Compound & Symmetry & Functional & Bulk modulus [GPa] \\
\hline
Sc$_{8}$N$_{5}$ (scandium nitride) & R-3m, #166 & DFT-r2SCAN & 123 \\
Pr$_{5}$GdO$_{8}$ (praseodymium gadolinium oxide) & P3m1, #156 & DFT-r2SCAN & 102 \\